At the SevenNet-0 (machine-learned potential) level, nickel titanium oxide in R-3, rhombohedral shows an energy measured from that of the R32 ordering with an unlike-pair fraction of 88% of -26.76 meV/atom.